Simulation summary

ordered Ga0.875Al0.125N (No. 156) by DFT-PBEsol -> lowest optical-branch frequency at the BZ center (negative for an imaginary mode) 60.22 1/cm, direction-averaged lattice contribution to the thermal conductivity at 300 K 146.5 W m-1 K-1, lattice thermal conductivity κ⊥ (normal to c) at 300 K 170.5 W m-1 K-1, lattice thermal conductivity in the c direction at 300 K 98.50 W m-1 K-1, orientation-averaged phonon thermal conductivity at 300 K for isotopically pure material 168.4 W m-1 K-1
In3Ga2P2Sb3 (C2), +0.8% biaxial strain in the (010) plane by DFT-PBEsol -> lowest optical-branch frequency at the BZ center (negative for an imaginary mode) 57.23 1/cm
BaHfAs2 (No. 194) by DFT-PBEsol -> lowest optical-branch frequency at the BZ center (negative for an imaginary mode) 49.89 1/cm
rock-salt TiN (Fm-3m), -2% biaxial strain in the (111) plane by DFT (r2SCAN) -> lowest optical-branch frequency at the BZ center (negative for an imaginary mode) 543.4 1/cm
Na2LiInBr2Cl4 (No. 1), -0.8% strain applied along the [100] axis by DFT (r2SCAN) -> lowest optical-branch frequency at the BZ center (negative for an imaginary mode) 50.68 1/cm, ε∞ (isotropic average) 2.732, orientationally averaged refractive index in the long-wavelength limit 1.653
WO2 (No. 225) by DFT (LDA) -> lowest optical-branch frequency at the BZ center (negative for an imaginary mode) 116.7 1/cm
ordered Sc0.75In0.25N (No. 139), under an applied pressure of 1.5 GPa by DFT-PBEsol -> lowest optical-branch frequency at the BZ center (negative for an imaginary mode) 170.3 1/cm, direction-averaged lattice contribution to the thermal conductivity at 300 K 17.46 W m-1 K-1, lattice thermal conductivity κ⊥ (normal to c) at 300 K 18.38 W m-1 K-1, lattice thermal conductivity in the c direction at 300 K 15.62 W m-1 K-1, orientation-averaged phonon thermal conductivity at 300 K for isotopically pure material 17.48 W m-1 K-1
TiHfTaGe6 (No. 3), under an applied pressure of 3 GPa by DFT-PBEsol -> lowest optical-branch frequency at the BZ center (negative for an imaginary mode) 83.63 1/cm
VWO5 (No. 38) by DFT (r2SCAN) -> lowest optical-branch frequency at the BZ center (negative for an imaginary mode) -449.9 1/cm
c-TiS2 by GFN1-xTB (tight binding) -> lowest optical-branch frequency at the BZ center (negative for an imaginary mode) 23.27 1/cm
Na3Ba2CaP2As (No. 38) by PET-MAD-S 1.6 (machine-learned potential) -> lowest optical-branch frequency at the BZ center (negative for an imaginary mode) 70.43 1/cm
CBrN (No. 59) by HSE06+D3 -> lowest optical-branch frequency at the BZ center (negative for an imaginary mode) 18.62 1/cm
YZrLi2 (No. 225) by HISS -> lowest optical-branch frequency at the BZ center (negative for an imaginary mode) 158.5 1/cm
Nb4TiCN4 (No. 187) by PET-OMat-S (machine-learned potential) -> lowest optical-branch frequency at the BZ center (negative for an imaginary mode) 97.26 1/cm
InBrCl2 (No. 1) by PET-OMAD-S+D3(BJ) (machine-learned potential) -> lowest optical-branch frequency at the BZ center (negative for an imaginary mode) 59.27 1/cm
wurtzite SiC, -1.6% strain applied along the [1-100] axis by DFT-PBEsol -> lowest optical-branch frequency at the BZ center (negative for an imaginary mode) 251.4 1/cm, direction-averaged lattice contribution to the thermal conductivity at 300 K 528.1 W m-1 K-1, lattice thermal conductivity κ⊥ (normal to c) at 300 K 557.9 W m-1 K-1, lattice thermal conductivity in the c direction at 300 K 468.7 W m-1 K-1, orientation-averaged phonon thermal conductivity at 300 K for isotopically pure material 601.8 W m-1 K-1; vs measured: SiC (6H, P63mc): thermal conductivity 4.9 W/(cm K), or 490 W/(m K) (single crystal, in the basal plane, 300 K, n-type, N impurity 1e17 per cm3, longitudinal heat flow); unstrained SiC (4H, P63mc): thermal conductivity 345 W/(m K) (single crystal, along c, 300 K, semi-insulating); unstrained SiC (phase not stated): thermal conductivity 490 W/(m K) (approximate)